Simulation summary

La2Ga2In2O (I4/mmm) by DFT (PBEsol) => ρ 6.647 g/cm3, ⟨dNN⟩ 2.500 angstrom, unit cell dimension a 4.662 angstrom, c 15.24 angstrom, average nearest-neighbor distance at the 2-coordinate Ga site 2.331 angstrom
tetragonal ordered Mg0.125Zn0.875Se (No. 121) by r2SCAN meta-GGA => ρ 4.994 g/cm3, ⟨dNN⟩ 2.462 angstrom, unit cell dimension a 5.700 angstrom, c 22.80 angstrom, average nearest-neighbor distance at the 4-coordinate Se site 2.468 angstrom
trigonal chromium aluminum oxide Cr6Al2O (No. 164) by r2SCAN meta-GGA => ρ 6.147 g/cm3, ⟨dNN⟩ 2.112 angstrom, unit cell dimension a 5.201 angstrom, c 4.404 angstrom, average distance from the Cr site to the atoms in its nearest-neighbour shell 1.981 angstrom
TaRhCoHg (I-4m2) by r2SCAN meta-GGA => ρ 14.93 g/cm3, ⟨dNN⟩ 2.724 angstrom, unit cell dimension a 4.111 angstrom, c 7.152 angstrom, average nearest-neighbor distance at the 12-coordinate Hg site 2.785 angstrom
monoclinic ordered In0.25Al0.125Ga0.625P0.75As0.25 (No. 6) by r2SCAN meta-GGA => ρ 4.395 g/cm3, ⟨dNN⟩ 2.397 angstrom, unit cell dimension a 6.878 angstrom, lattice parameter b 3.972 angstrom, c 13.21 angstrom, cell angle beta (conventional cell) 100.0 °
monoclinic strontium zirconium oxide Sr2Zr3O8 (No. 12) by HSE06 hybrid DFT => ρ 4.792 g/cm3, ⟨dNN⟩ 2.135 angstrom, unit cell dimension a 11.87 angstrom, lattice parameter b 6.568 angstrom, c 5.487 angstrom, cell angle beta (conventional cell) 110.8 °
InAlSbAs (Pmm2) by r2SCAN meta-GGA => ρ 4.890 g/cm3, ⟨dNN⟩ 2.590 angstrom, unit cell dimension a 4.305 angstrom, lattice parameter b 4.352 angstrom, c 6.135 angstrom, average nearest-neighbor distance at the 4-coordinate Sb site 2.720 angstrom
CuAu-I-type MnPt, +0.75% [100] uniaxial strain by DFT (PBEsol) => ρ 14.88 g/cm3, ⟨dNN⟩ 2.679 angstrom, shortest bond length from Pt to its first coordination sphere 2.679 angstrom, maximum distance from Pt to its first-shell neighbors 2.762 angstrom, average transverse strain -0.176 %
tetragonal TiZrSnBaO6 (No. 99) by r2SCAN meta-GGA => ρ 5.816 g/cm3, ⟨dNN⟩ 2.079 angstrom, unit cell dimension a 3.981 angstrom, c 8.846 angstrom, average nearest-neighbor distance at the 8-coordinate Sn site 2.654 angstrom
In6PAs5 (R3) by HSE06 hybrid DFT => ρ 5.423 g/cm3, ⟨dNN⟩ 2.607 angstrom, unit cell dimension a 7.418 angstrom, c 21.10 angstrom, average nearest-neighbor distance at the 4-coordinate In site 2.628 angstrom
tetragonal intermetallic ScTi2Cr3 (No. 123) by DFT (PBEsol) (remark: not the ground state) => ρ 5.583 g/cm3, ⟨dNN⟩ 2.639 angstrom, unit cell dimension a 3.061 angstrom, c 9.414 angstrom, average distance from the Cr site to the atoms in its nearest-neighbour shell 2.815 angstrom
Cu4Ag3In3Sn2 (R3m) by DFT (PBEsol) => ρ 8.304 g/cm3, ⟨dNN⟩ 2.596 angstrom, unit cell dimension a 4.386 angstrom, c 41.76 angstrom, average nearest-neighbor distance at the 8-coordinate Cu site 2.664 angstrom
tetragonal intermetallic YTiZrIr2 (No. 119) by r2SCAN meta-GGA => ρ 9.836 g/cm3, ⟨dNN⟩ 2.728 angstrom, unit cell dimension a 4.362 angstrom, c 10.87 angstrom, average nearest-neighbor distance at the 4-coordinate Zr site 2.619 angstrom
tetragonal intermetallic Al2Cu (No. 139) by r2SCAN meta-GGA => ρ 4.589 g/cm3, ⟨dNN⟩ 2.605 angstrom, unit cell dimension a 2.764 angstrom, c 11.13 angstrom, shortest interatomic distance involving Cu 2.605 angstrom [experiment: a = 4.04 Å (θ' (tetragonal)); Al2Cu (θ, I4/mcm): density = 4.36 g/cm³]
Ta2PdPtGe2 (Pmc21) by DFT (PBEsol) => ρ 14.36 g/cm3, ⟨dNN⟩ 2.514 angstrom, unit cell dimension a 3.838 angstrom, lattice parameter b 7.554 angstrom, c 6.450 angstrom, average nearest-neighbor distance at the 15-coordinate Ta site 3.001 angstrom
cubic intermetallic Nb2AlMo (No. 225) by DFT (PBEsol) => ρ 7.810 g/cm3, ⟨dNN⟩ 2.773 angstrom, unit cell dimension a 6.403 angstrom, average nearest-neighbor distance at the 8-coordinate Al site 2.773 angstrom
monoclinic AlGaBSb3 (No. 9), P1-ordered, unlike-pair fraction 71% by HSE06 hybrid DFT => ρ 5.268 g/cm3, ⟨dNN⟩ 2.409 angstrom, unit cell dimension a 7.142 angstrom, lattice parameter b 12.46 angstrom, c 7.081 angstrom, cell angle beta (conventional cell) 108.9 °
triclinic ordered AgSn0.5Ge0.5SiP3 (No. 1), P1-ordered, unlike-pair fraction 43% by r2SCAN meta-GGA => ρ 4.279 g/cm3, ⟨dNN⟩ 2.304 angstrom, unit cell dimension a 6.817 angstrom, lattice parameter b 8.650 angstrom, c 8.659 angstrom
hexagonal vanadium nickel antimonide VNiSb (No. 194) by DFT (PBEsol) => ρ 8.840 g/cm3, ⟨dNN⟩ 2.559 angstrom, unit cell dimension a 4.314 angstrom, c 5.392 angstrom, average nearest-neighbor distance at the 9-coordinate Sb site 2.688 angstrom
rhombohedral magnesium scandium nitride Mg2ScN (No. 166) by r2SCAN meta-GGA => ρ 2.541 g/cm3, ⟨dNN⟩ 2.394 angstrom, unit cell dimension a 3.206 angstrom, c 23.69 angstrom, average nearest-neighbor distance at the 12-coordinate Sc site 3.327 angstrom
LiNbCoAl (F-43m), -1.6% uniaxial strain along [110] by HSE06 hybrid DFT => ρ 6.120 g/cm3, ⟨dNN⟩ 2.521 angstrom, shortest bond length from Co to its first coordination sphere 2.519 angstrom, maximum distance from Co to its first-shell neighbors 2.560 angstrom, average transverse strain 0.378 %
monoclinic calcium manganese chloride CaMnCl5 (No. 15) by r2SCAN meta-GGA => ρ 2.494 g/cm3, ⟨dNN⟩ 2.398 angstrom, unit cell dimension a 10.62 angstrom, lattice parameter b 7.659 angstrom, c 9.776 angstrom, cell angle beta (conventional cell) 114.3 °
hexagonal intermetallic Mn6ZnSn (No. 187) by DFT (PBEsol) (remark: not the ground state) => ρ 8.732 g/cm3, ⟨dNN⟩ 2.442 angstrom, unit cell dimension a 5.214 angstrom, c 4.149 angstrom, average nearest-neighbor distance at the 12-coordinate Sn site 2.643 angstrom
Ta3Sb2 (R-3m) by r2SCAN meta-GGA => ρ 12.34 g/cm3, ⟨dNN⟩ 2.865 angstrom, unit cell dimension a 5.831 angstrom, c 21.56 angstrom, average nearest-neighbor distance at the 11-coordinate Ta site 2.932 angstrom